crystal	space group	case	theory	remark	result
Sn5Nb	#51	neutral oxygen interstitial defect (O_i), calculated in a cell of 24 atoms	optB88-vdW	-	density of electronic states g(E) within roughly 0.4 eV on either side of the Fermi level 0.471 states/eV per atom
Ga3Ti2	#83	(110) slab, t_film = 17.6 Å	hybrid DFT (HSE06)	-	calculated electronic band gap 0.00 eV
Mn2SrSb2	#164	substitutional tellurium on the antimony site (TeSb), 1 out of 12	hybrid DFT (HSE06)	-	calculated largest gap near EF 0.738 eV; calculated energy gap between occupied and unoccupied states 0.000 eV
AlNi2P	#14	(010) slab, t_film = 8.2 Å	DFT (r2SCAN)	-	average nearest-neighbor distance 2.247 Å; extent of the slab's atomic coordinates along the surface normal 7.675 Å; shortest interatomic distance 2.139 Å
Zr2HfSc	#62	(001) slab, t_film = 12.8 Å	r2SCAN+SOC	-	density of electronic states g(E) within roughly 0.2 eV on either side of the Fermi level 0.970 states/eV per atom
Co2Rh3Ru3	#166	(11-20) slab, t_film = 6.6 Å	SevenNet-l3i5 (machine-learned potential)	-	surface energy σ 2.47 J m⁻²
Na4NiPdCr2F14	C2/m	-	LDA+U	-	maximum spin magnetic moment on a single atom 2.410 μ_B
InCu2Ag2	#166	(10-11) slab, t_film = 10.0 Å	SG4	-	density of electronic states g(E) within roughly 0.2 eV on either side of the Fermi level 0.298 states/eV per atom
Sn2Te3	R-3m	-	r2SCAN+rVV10	-	density of electronic states g(E) within roughly 0.2 eV on either side of the Fermi level 0.478 states/eV per atom
In3Zr5	#69	(110) slab, t_film = 5.1 Å	r2SCAN+rVV10	-	work function 4.22 eV
AlIn7As5Sb3	#6	neutral indium self-interstitial (In_i), pure-element reservoirs, 32-atom supercell	hybrid DFT (HSE06)	doubtful: it includes the strain energy of another functional's geometry	defect formation energy 2.85 eV
LaSr2Te3	#164	-	hybrid DFT (HSE06)	-	density of electronic states g(E) within roughly 0.2 eV on either side of the Fermi level 0.276 states/eV per atom
Pt2RhB	#59	-	DFT (r2SCAN)	-	V/N 13.1 Å³/atom
Zn2Cu4Si2TeSe7	#1	two solute atoms near each other	vdW-DF2	doubtful: the cells may differ in a second way, such as a distortion that only some of them made, so their differences needn't come from the stated change	calculated largest gap near EF 0.319 eV; calculated energy gap between occupied and unoccupied states 0.319 eV
PdPt8CaSr2	#12	neutral strontium self-interstitial (Sr_i), calculated in a cell of 36 atoms	DFT (PBEsol)	-	density of electronic states g(E) within roughly 0.4 eV on either side of the Fermi level 0.591 states/eV per atom
PdRa2O3	#71	neutral vacancy on the oxygen sublattice (VO) (next to 1 Pd), pure-element reservoirs, 30-atom supercell	BEEF-vdW	doubtful: it includes the strain energy of another functional's geometry	defect formation energy 3.27 eV
AuCe2P2O	#12	-	DFT (r2SCAN)	-	density of electronic states g(E) within roughly 0.4 eV on either side of the Fermi level 0.639 states/eV per atom; spin polarization ratio near the Fermi energy 76.04 %; maximum spin magnetic moment on a single atom 0.886 μ_B
double perovskite OsCoSr2O6	#87	(100) slab, t_film = 5.5 Å	hybrid DFT (HSE06)	doubtful: the cells may be in different spin or electronic states, so their differences needn't come from the stated change	EA 3.17 eV
M-type TaLuO4	#15	substitutional ruthenium on the lutetium site (RuLu), 1 out of 4	MS-B86bl	-	net magnetic moment of the simulation cell (spin only) 1 μ_B; maximum spin magnetic moment on a single atom 0.868 μ_B
PdNa2H4	#139	-	hybrid DFT (HSE06)	-	V/N 13.2 Å³/atom
double perovskite FeCa2SbO6	-	neutral vacancy on the iron sublattice (VFe), calculated in a cell of 40 atoms	r2SCAN+rVV10	not the ground state	net magnetic moment of the simulation cell (spin only) 12 μ_B; maximum spin magnetic moment on a single atom 4.045 μ_B
Zn3Hg2S4Se	#119	-	DFT (PBEsol)	-	calculated largest gap near EF 0.583 eV; calculated energy gap between occupied and unoccupied states 0.583 eV
GaInLiNaS4	#82	-	PBEsol+D3(BJ)+SOC	-	CBM effective mass 0.30 m0
Ag2Ca	#74	neutral vacancy on the silver sublattice (VAg), calculated in a cell of 24 atoms	DFT (r2SCAN)	-	mean outward NN displacement Δr around the defect -0.168 Å; largest atomic shift in the host crystal 1.384 Å
Cu5Ag4	-	(001) film, ≈12-Å-thick layer, film plane {531} in the underlying cubic frame, outermost Ag exchanged for Pt	HSE03	-	calculated electronic band gap 0.00 eV
Ni4Co2FeMn	#115	-	DFT (r2SCAN)	-	density of electronic states g(E) within roughly 0.4 eV on either side of the Fermi level 0.695 states/eV per atom; spin polarization ratio near the Fermi energy -54.20 %; maximum spin magnetic moment on a single atom 3.547 μ_B
Mg3CaF8	#71	-	DFT (r2SCAN)	-	GH 39.06 GPa; Young's modulus (Voigt–Reuss–Hill average) 102.8 GPa; enthalpy of mixing ΔH_mix from the P42/mnm end members MgF2 and CaF2 32.78 meV atom⁻¹; Hill-averaged Poisson ratio 0.316; vL (polycrystal) 6.912 km/s; polycrystalline transverse sound velocity 3.585 km/s
Ni6LaSi4	#187	substitutional bismuth on the silicon site (BiSi) (9-fold site), 1 out of 12	hybrid DFT (HSE06)	-	substitution energy E_sub 2.23 eV
Nb3WAl2C2	P3m1	-	DFT (r2SCAN)	-	a-axis lattice constant 3.083 Å; cell parameter along the c axis 13.79 Å
TiMn2S4	#12	(010) slab, t_film = 8.2 Å	HSE03	-	density of electronic states g(E) within roughly 0.2 eV on either side of the Fermi level 0.177 states/eV per atom; spin polarization ratio near the Fermi energy 91.77 %; maximum spin magnetic moment on a single atom 4.108 μ_B
NiAs-type AlAs	P63/mmc	Be substituting for Al, 1 in 18	hybrid DFT (HSE06)	-	density of electronic states g(E) within roughly 0.4 eV on either side of the Fermi level 0.202 states/eV per atom
CrLaP2O8	#147	neutral hydrogen interstitial defect (H_i), calculated in a cell of 36 atoms	PBEsol+DMFT	-	largest persistent d-electron local moment in the paramagnet 3.904 μ_B; maximum short-time (τ = 0) d-shell moment 3.954 μ_B